DFT results

When tris(tert-butoxy)(hydroxy)silane adsorbed on clean Cu(111) (1.48 nm² cell) is calculated with transition-state theory on r2SCAN+rVV10, the Arrhenius E_a for molecular desorption at 250 °C is 1.25 eV, the log10(A_des / s⁻¹) for molecular desorption at 250 °C is 18.3, the log10[k_des,mol (s⁻¹)] at 150 °C is 3.4, the log10[k_des,mol (s⁻¹)] at 250 °C is 6.3, the log10[k_des,mol (s⁻¹)] at 350 °C is 8.2 and the log10[k_des,mol (s⁻¹)] at 450 °C is 9.6.
When tricarbonyl(trimethylenemethane)ruthenium adsorbed on a full inhibitor layer of trimethoxy(phenyl)silane (bound by SiPh(OMe)3 → SiC8H11O2* + CH3O*; 1.1 per nm²), less one molecule per cell, on clean (100) surface of TiN (1.78 nm² cell) is calculated with optB88-vdW//r2SCAN+rVV10 (remark: not checked against measurements; its electronic state is in doubt), the molecular ΔE_ads (negative for binding) is -1.02 eV.
We ran transition-state theory on rev-vdW-DF2//r2SCAN+rVV10 on H2O adsorbed on a full inhibitor layer of methanethiol (bound by MeSH → CH3S* + ½ H2; 8.1 per nm²) on clean W(110) (1.48 nm² cell, gas at 10 Pa) (remark: r2SCAN+rVV10 missed its lab check on layers' densities and losses) and found that its log10 of the equilibrium site occupancy (fraction of sites) by the intact molecule at 250 °C, neglecting reactions is -9.1.
We ran transition-state theory on r2SCAN+rVV10 on the reaction [C5H7O2]* + HfCp2Me2 → Me* + [C5H7O2]Hf(C5H5)2Me* (HfCp2Me2 = bis(cyclopentadienyl)dimethylhafnium) at a full inhibitor layer of acetylacetone (enol) (bound by Hacac → C5H7O2* + ½ H2; 2.5 per nm²), less one molecule per cell, on bare Ru(0001) (1.57 nm² cell, gas at 10 Pa) (remark: not checked against measurements; from a constrained structure, not a true saddle; with estimated vibrations) and found that its log10(ν / s⁻¹) of the reaction out of the adsorbed state at 250 °C is 13.1 and its log10 of the forward rate constant from the adsorbed state (s⁻¹) at 250 °C is 4.9.
We ran transition-state theory on optB88-vdW//r2SCAN+rVV10 on MoO2Cl2 adsorbed on a full inhibitor layer of butanethiol (bound by BuSH + F* → C4H9S* + HF; 4.2 per nm²) on fluorine-functionalized amorphous HfO2 at a coverage of 6.7 F/nm² (1.19 nm² cell) (remark: not checked against measurements; one patch of a glass that a learned potential made; the slab has a lower form; with estimated vibrations) and found that its Arrhenius E_a for molecular desorption at 400 °C is 0.90 eV, its log10[k_des,mol (s⁻¹)] at 250 °C is 9.3, its log10[k_des,mol (s⁻¹)] at 400 °C is 11.2 and its log10[k_des,mol (s⁻¹)] at 550 °C is 12.5.
When the reaction Ru(dmpd)* + H2 → RuH(dmpd)* + H* (with that H on an atom that held the fragment) on methylated amorphous SiO2 (a model of SiOCH), with 2.8 Si-CH3 and 1.4 OH per nm², carrying the product of O-H* + Ru(dmpd)2 → O-Ru(dmpd)* + Hdmpd (1.45 nm² cell, gas at 10 Pa) is calculated with transition-state theory on optB88-vdW//r2SCAN+rVV10 (remark: not checked against measurements; one patch of a glass that a learned potential made; the precursor's own reaction is doubtful; the product can fall back, so it assumes a further step that takes 1 s; the slab may have a lower form), the log10 of the net rate per site in s⁻¹ at 150 °C, for this reaction in the absence of competing ones is -18.3, the log10 of the net rate per site in s⁻¹ at 250 °C, for this reaction in the absence of competing ones is -16.8, the log10 of the net rate per site in s⁻¹ at 350 °C, for this reaction in the absence of competing ones is -15.8 and the log10 of the net rate per site in s⁻¹ at 450 °C, for this reaction in the absence of competing ones is -15.0.
When the reaction Si-H* + Hf(NMe2)4 → Si-NMe2* + HfH(NMe2)3 (Hf(NMe2)4 = tetrakis(dimethylamido)hafnium) on β-Si3N4(0001) with 6.0 Si-H and 6.0 NH per nm² (1.50 nm² cell, gas at 10 Pa) is calculated with transition-state theory on HSE06-D3(BJ)//r2SCAN+rVV10 (remark: r2SCAN+rVV10 missed its lab check on sticking probabilities; with estimated vibrations), the log10 of the net rate per site in s⁻¹ at 150 °C, for this reaction in the absence of competing ones is -11.9, the log10 of the net rate per site in s⁻¹ at 250 °C, for this reaction in the absence of competing ones is -11.0, the log10 of the net rate per site in s⁻¹ at 350 °C, for this reaction in the absence of competing ones is -10.3 and the log10 of the net rate per site in s⁻¹ at 450 °C, for this reaction in the absence of competing ones is -9.9.
When the reaction Ru(EtCp)* + H2 → RuH* + EtCpH on hydroxylated monoclinic ZrO2(-111), with 4.5 bridging OH per nm², carrying the product of O-H* + Ru(EtCp)(NC4H4) → O-Ru(EtCp)* + pyrrole (1.33 nm² cell) is calculated with optB88-vdW//r2SCAN+rVV10 (remark: not checked against measurements; the precursor's own reaction is doubtful), the reaction energy including product desorption, relative to the separated reactants is 3.06 eV.
We ran transition-state theory on rev-vdW-DF2//r2SCAN+rVV10 on the reaction F* + Hf(MeCp)2Me(OMe) → Me* + Hf(MeCp)2F(OMe) (Hf(MeCp)2Me(OMe) = methoxo(methyl)bis(methylcyclopentadienyl)hafnium) on fluorine-functionalized amorphous Al2O3 at a coverage of 7.2 F/nm² (2.22 nm² cell, gas at 10 Pa) (remark: this method missed its lab check on sticking probabilities; a lower path may exist; an unconfirmed saddle; one patch of a glass that a learned potential made; other bonds change too; the slab has a lower form; with estimated vibrations) and found that its log10 of the net rate per site in s⁻¹ at 150 °C, for this reaction in the absence of competing ones is -5.4, its log10 of the net rate per site in s⁻¹ at 250 °C, for this reaction in the absence of competing ones is -2.1, its log10 of the net rate per site in s⁻¹ at 350 °C, for this reaction in the absence of competing ones is -1.5 and its log10 of the net rate per site in s⁻¹ at 450 °C, for this reaction in the absence of competing ones is -1.9.
When the reaction O-H* + Ru(EtCp)2 → O-Ru(EtCp)* + EtCpH (Ru(EtCp)2 = bis(ethylcyclopentadienyl)ruthenium) at a full inhibitor layer of aniline (bound by aniline + OH* → C6H6N* + H2O; 2.7 per nm²), less one molecule per cell, on amorphous MoO3 with 4.1 OH/nm² (model of the native oxide on Mo) (1.46 nm² cell) is calculated with r2SCAN+rVV10 (remark: an unconfirmed saddle; one patch of a glass that a learned potential made), the partial charge of the reacting O atom at the transition state from Bader analysis is -1.10 e, the partial charge of the reacting H atom at the transition state from Bader analysis is 0.23 e, the partial charge of the reacting Ru atom at the transition state from Bader analysis is 0.67 e and the partial charge of the reacting C atom at the transition state from Bader analysis is -0.10 e.